First-principles data

We ran DFT-r2SCAN on one impact of a neutral 25 eV Cl atom on Si(100)-(2×1) with Br-saturated dimers (1 Br on each dimer Si) (polar angle 0°, aim 0.1 Å from highest Si, trajectory clearing Br at 2.1 Å above the top by 0.77 Å and Si at the top by 0.10 Å, T_slab = 0 K, at F_max on the projectile) (remark: not checked against measurements; one trajectory, not a mean) and found that its PE vs. resting slab + distant projectile is 12.75 eV. When one impact of a neutral 35 eV Ar atom on reorganized amorphous Si3N4 network with fluorine and NH present (perpendicular incidence, impact site 0.1 Å from the centre of the largest hollow among the top atoms, path missing H (1.7 Å below the top) by 0.24 Å and N (2.5 Å below the top) by 0.37 Å, slab temperature 0 K, at the time of peak projectile force) is calculated with DFT-r2SCAN (remark: not checked against measurements; one trajectory, not a mean; a learned potential made the glass), the PE vs. resting slab + distant projectile is 11.12 eV. We ran DFT-r2SCAN on one impact of a neutral 15 eV Ar atom on a-SiO2 bearing 4.1 Si–CH3 groups per nm² (0° incidence, aimed 0.1 Å from the midpoint of the widest opening between the uppermost atoms, line of flight 1.83 Å from an O atom lying 1.7 Å beneath the top and 1.53 Å from another O atom lying 2.5 Å beneath the top, T_slab = 0 K, at the force maximum on the projectile) (remark: not checked against measurements; one trajectory, not a mean; a learned potential made the glass) and found that its PE vs. resting slab + distant projectile is 7.21 eV. When one impact of a neutral 35 eV Ar atom on clean Si0.5Ge0.5(100) with the p(2×2) buckled-dimer reconstruction (incidence along the surface normal, lateral distance 0.80 Å to an Ge at the top and 1.81 Å to an Ge 1.5 Å below the top, slab temperature 0 K, at peak projectile force) is calculated with PBEsol on r2SCAN geometries (remark: not checked against measurements; one trajectory, not a mean), the PE vs. resting slab + distant projectile is 14.93 eV. When one impact of a neutral 15 eV He atom on W(100) without adsorbates (normal incidence, impact line 1.86 Å from one top W atom and 1.91 Å from another top W atom, slab at 0 K, at peak force on the projectile) is calculated with DFT-r2SCAN (remark: not checked against measurements; one trajectory, not a mean), the PE vs. resting slab + distant projectile is 13.54 eV. We ran HSE06 on r2SCAN geometries on one impact of a neutral 50 eV Ar atom on initially bare monoclinic HfO2(-111), after adding 10.7 HF per nm² (perpendicular impact, aimed 1.26 Å laterally from a H atom 0.3 Å beneath the top and 1.79 Å from a F atom 0.2 Å beneath the top, 0 K slab, at the instant of greatest force on the projectile) (remark: not checked against measurements; one trajectory, not a mean) and found that its PE vs. resting slab + distant projectile is 15.59 eV.